Simulation summary

According to hybrid DFT (HSE06), a (11-20) slab of Eu<sub>2</sub>PBr [R-3m, no. 166] (4.2-Å-thick slab) has a net moment of 3.50 μB per atom.

According to DFT (r2SCAN), AlIn<sub>5</sub>P<sub>5</sub>Sb [P3m1, no. 156] has a lattice constant a of 4.193 Å and a lattice constant c of 20.72 Å.

According to PET-OMat-S (machine-learned potential), Pt on the Ag site (next to 12 Ag) in Ag<sub>7</sub>Au [Fm-3m, no. 225] (substitution level 1/28) has a substitution energy of -0.11 eV.

According to r2SCAN+rVV10, a neutral vacant Ru site in NiRuGe<sub>4</sub> [Fmmm, no. 69] (24-site supercell) has a density of states within about 0.4 eV of the Fermi level of 0.389 states/eV per atom.

At the DFT-PBEsol level, Cd on the Au site in AuYLaSi<sub>3</sub> [Fmmm, no. 69] (substitution level 1/4) shows a substitution energy of 1.63 eV.

According to DFT-PBEsol, a (100) slab of In<sub>3</sub>AsSSe<sub>2</sub> [Pmn2<sub>1</sub>, no. 31] (6.2-Å-thick slab) has a surface energy of 0.46 J/m².

According to SOGGA11, a neutral Sn-on-Ag antisite (site 1 of 3) in Ag3In4Sn [P3m1] (32-atom cell, from the pure elements) (remark: doubtful: it includes the strain energy of another functional's geometry) has a defect formation energy of 0.06 eV.

At the DFT-PBEsol level, a neutral vacant Os site in osmium monosilicide [Pm-3m, no. 221] (32-atom host supercell, Si-rich regime) shows a defect formation energy of 1.07 eV.

According to DFT (r2SCAN), a two-dimensional structure of LaOAt has an ionization potential of 6.26 eV.

According to DFT (r2SCAN), a (101) slab of RhIrTi<sub>4</sub> [P4/mmm, no. 123] (11.6-Å-thick slab) has a work function of 3.29 eV.

At the HSE06+D3(BJ) level, MoReTiS<sub>3</sub>Se<sub>3</sub> [Cm, no. 8] (remark: doubtful: it includes the strain energy of another functional's geometry) shows an energy of mixing from TiMo2S3Se3 and TiRe2S3Se3 in the Cm structure of -22.13 meV/atom.

According to rVV10, Pb on the Nb site in 1T-niobium ditelluride [P-3m1, no. 164] (Pb doping level: 25%) has a density of states within about 0.4 eV of the Fermi level of 0.572 states/eV per atom.

At the DFT (r2SCAN) level, a sheet of VSiTe [P4/nmm] (2 layers) shows a work function of 4.55 eV.

At the rev-vdW-DF2 level, Ti4SnC2P [P-6m2] shows a density of states within about 0.4 eV of the Fermi level of 0.402 states/eV per atom.

According to hybrid DFT (HSE06), a (11-20) film of Ca2AgAuAs2 (about 9 Å thick) (remark: doubtful: this k-mesh is coarse for a metal) has an ionization potential of 4.27 eV.

At the hybrid DFT (HSE06) level, As substituting for Si (site 1 of 2) in CaLaAg4Si4 [P4/mmm] (1 in 16) shows a density of states within about 0.4 eV of the Fermi level of 0.220 states/eV per atom.

At the rev-vdW-DF2 level, Sb<sub>2</sub>Ga<sub>2</sub>SSe<sub>5</sub> [Cm, no. 8] shows an energy of formation of -0.37 eV per atom.

At the PBEsol+DMFT level, a neutral vacant Mn site in Ga<sub>2</sub>MnV<sub>3</sub>C<sub>2</sub> [P3m1, no. 156] (32-site supercell) shows a largest lasting moment of a d shell in the paramagnet of 1.267 μB and a largest instantaneous moment of a d shell of 2.289 μB.

At the DFT (LDA) level, Mo<sub>2</sub>V [P2<sub>1</sub>/m, no. 11] (remark: doubtful: it includes the strain energy of another functional's geometry) shows an energy of formation of -0.07 eV per atom.

According to hybrid DFT (HSE06), a (11-20) slab of BiInAuNi<sub>3</sub> [P3m1, no. 156] (8.8-Å-thick slab) has a density of states within about 0.2 eV of the Fermi level of 0.418 states/eV per atom.

According to BLYP, a neutral Ir vacancy (site 2 of 2) in BaIr [P63/mmc] (32-atom cell, Ir-rich) (remark: doubtful: it includes the strain energy of another functional's geometry) has a defect formation energy of 1.83 eV.

At the WC level, a (11-20) slab of GaSiO<sub>3</sub> [P-31m, no. 162] (7.0-Å-thick slab) shows an electron affinity of 4.07 eV.

According to hybrid DFT (HSE06), Co<sub>3</sub>RhRu<sub>2</sub> [P3m1, no. 156] has a computed band gap of 0.00 eV.

According to DFT-PBEsol, In on the Pb site in calcium hexafluoroplumbate [Fm-3m, no. 225] (substitution level 1/4) has a net spin moment of the cell of 1 μB and a largest spin moment on one atom of 0.129 μB.